DFT results

Cu$_{2}$PdSiTe$_{4}$ (I$\bar{4}$2m) by r²SCAN+rVV10 -> Im ε$_{inter}$ at ħω = 0.5 eV 57, Im ε$_{inter}$ at ħω = 0.75 eV 20, Im ε$_{inter}$ at ħω = 1 eV 11, Im ε$_{inter}$ at ħω = 1.25 eV 6.7, Im ε$_{inter}$ at ħω = 1.5 eV 4.1, Im ε$_{inter}$ at ħω = 2 eV 5.7
PdAuTe$_{4}$ (P2/m) by r²SCAN+rVV10 -> average Bader volume per Pd atom 18.4 Å³, average Bader volume per Au atom 23.2 Å³, average Bader volume per Te atom 28.3 Å³
Rh$_{2}$IrPt (Pmmm) by r2SCAN -> mean Bader effective charge Q$_{B}$ of Rh 0.15 e, mean Bader effective charge Q$_{B}$ of Ir -0.05 e, mean Bader effective charge Q$_{B}$ of Pt -0.24 e
ScRuAl (Pnma) by r2SCAN -> Im ε$_{inter}$ at ħω = 0.5 eV 54, Im ε$_{inter}$ at ħω = 0.75 eV 39, Im ε$_{inter}$ at ħω = 1 eV 40, Im ε$_{inter}$ at ħω = 1.25 eV 32, Im ε$_{inter}$ at ħω = 1.5 eV 29, Im ε$_{inter}$ at ħω = 2 eV 22
LaCuNb2O7Br (P4/mmm) by r2SCAN -> atomic volume 14.8 Å³/atom
La$_{2}$Au$_{2}$As$_{3}$ (C2/m) by r2SCAN -> second-order elastic constant C$_{44}$ 47.0 GPa, second-order elastic constant C$_{55}$ 43.1 GPa, second-order elastic constant C$_{66}$ 25.8 GPa, second-order elastic constant C$_{15}$ -9.5 GPa, second-order elastic constant C$_{25}$ -3.9 GPa, second-order elastic constant C$_{35}$ -20.0 GPa
Ca$_{3}$Zn$_{3}$Al$_{8}$ (Immm) by r2SCAN -> average Bader volume per Ca atom 14.1 Å³, average Bader volume per Zn atom 21.5 Å³, average Bader volume per Al atom 20.9 Å³
Mg$_{2}$Ga$_{2}$Te$_{2}$S$_{3}$ (P$\bar{3}$m1) by r²SCAN+rVV10 shifted to the HSE06 gap -> static index of refraction (electronic only) 2.54, ε$_{∞}$ 6.45, refractive index at a wavelength of 589 nm 2.73, Δn(λ → ∞) 0.044, birefringence at a wavelength of 589 nm 0.086, direct optical absorption onset E$_{onset}$ at 1 μm⁻¹ 2.87 eV
LaBiS$_{3}$ (P2$_{1}$/c) by r²SCAN+rVV10 -> m$_{e}$* (⊥ ab) 1.1 m_e, electron effective mass m$_{e}$* along the b direction 1.3 m_e, electron effective mass along a 1.4 m_e
palladium(II) sulfate (PdSO$_{4}$) (C2/c) by r2SCAN -> second-order elastic constant C$_{11}$ 74.8 GPa, second-order elastic constant C$_{12}$ 25.9 GPa, second-order elastic constant C$_{13}$ 27.1 GPa, second-order elastic constant C$_{22}$ 22.7 GPa, second-order elastic constant C$_{23}$ 15.7 GPa, second-order elastic constant C$_{33}$ 62.7 GPa
Rb3BS3 (P21/c) by HSE06 -> calculated bandgap 3.70 eV
BaAgB$_{9}$O$_{15}$ (R3c) by r2SCAN -> minimum B–O interatomic distance 1.35 Å, minimum Ag–O interatomic distance 2.43 Å, minimum Ba–O interatomic distance 2.83 Å
Np$_{2}$O(PO$_{4}$)$_{2}$ (Cmce) by r2SCAN -> formation energy -3.03 eV atom⁻¹
Rb2PaW3O12 (R-3m) by r2SCAN -> average Bader volume per Rb atom 30.6 Å³, average Bader volume per Pa atom 15.9 Å³, average Bader volume per W atom 8.8 Å³, average Bader volume per O atom 15.6 Å³
Hf$_{4}$TiZn$_{3}$ (P4/mmm) by r2SCAN -> DOS at E$_{F}$ 0.66 per eV per atom
Ag2TeBr6 (R-3) by r²SCAN+rVV10 shifted to the HSE06 gap -> ordinary-ray index of refraction at a wavelength of 589 nm 2.71, c-axis refractive index at 589 nm 2.61
ordered YIr$_{2}$Sn$_{0.5}$Ge$_{1.5}$ (P$\bar{4}$m2) by r2SCAN -> lightness in the CIE L*a*b* color space 76, CIELAB a* 0.00, CIELAB b* (+ yellow, − blue) 8, C*$_{ab}$ 8
SrGaBi$_{2}$ (P4/mmm) by r²SCAN+rVV10 -> atomic volume 29.1 Å³/atom
C$_{3}$H$_{5}$N$_{7}$O$_{5}$ (P2$_{1}$) by r²SCAN+rVV10 -> N 2p PDOS per atom integrated over occupied states 3.0, mean energy of the filled nitrogen 2p states measured from the valence band edge -5.04 eV
VMo$_{2}$Cr (Fm$\bar{3}$m) by r2SCAN -> real part of the relative permittivity at 633 nm 2.3, ε″(633 nm) 33
LaWBO$_{6}$ (P2$_{1}$) by r2SCAN -> m$_{e}$* 2.60 m_e
Ti$_{2}$AlSn (I$\bar{4}$m2) by r2SCAN -> Im ε$_{inter}$ at ħω = 3 eV 13, Im ε$_{inter}$ at ħω = 5 eV 13
Ag2Au5Al (Pbam) by r2SCAN -> lightness in the CIE L*a*b* color space 88, CIELAB a* -1, CIELAB b* (+ yellow, − blue) 10, C*$_{ab}$ 10
TiAgAl (Cmcm) by r2SCAN -> average interband ε₂ between 800 and 2500 nm 34
SrCaGa$_{3}$ (Cmcm) by r2SCAN -> Im ε$_{inter}$ at ħω = 0.5 eV 37, Im ε$_{inter}$ at ħω = 0.75 eV 21, Im ε$_{inter}$ at ħω = 1 eV 9.7, Im ε$_{inter}$ at ħω = 1.25 eV 19, Im ε$_{inter}$ at ħω = 1.5 eV 19, Im ε$_{inter}$ at ħω = 2 eV 18
Y$_{3}$HfSb$_{5}$ (P6$_{3}$/mcm) by r²SCAN+rVV10 -> formation energy -1.02 eV atom⁻¹
NH4RbBr2 (I41/amd) by r²SCAN + spin-orbit coupling -> VB spin splitting 0.00 meV, valence-band spin-splitting coefficient α 0.00 eV Å, conduction-band spin splitting 0.00 meV, k-linear conduction-band spin-splitting coefficient 0.00 eV Å
C$_{16}$H$_{10}$ClN$_{3}$O$_{2}$Zn (P2$_{1}$/m) by HSE06 -> calculated min. direct gap 3.51 eV, calculated band gap with SOC 3.37 eV
Sr$_{5}$Ge$_{2}$Sb$_{2}$ (Cmce) by r²SCAN+rVV10 -> Sb 5p PDOS per atom integrated over occupied states 4.9, mean energy of the filled antimony 5p states measured from the valence band edge -1.30 eV
Y2HfRh2 (P4/mbm) by r2SCAN -> orbital-resolved DOS at E$_{F}$ for Y 4d (eV⁻¹ per Y atom) 0.74, orbital-resolved DOS at E$_{F}$ for Hf 5d (eV⁻¹ per Hf atom) 1.08, orbital-resolved DOS at E$_{F}$ for Rh 4d (eV⁻¹ per Rh atom) 0.28
SrAc$_{3}$Fe$_{4}$O$_{12}$ (Amm2) by HSE06 -> magnitude of the largest Fe magnetic moment within atomic spheres 3.85 Bohr magnetons, magnitude of the largest O magnetic moment within atomic spheres 0.12 Bohr magnetons
ordered Cs$_{0.5}$K$_{2.5}$OI (Cmmm) by r²SCAN+rVV10 -> I 5p PDOS per atom integrated over occupied states 5.7, mean energy of the filled iodine 5p states measured from the valence band edge -4.05 eV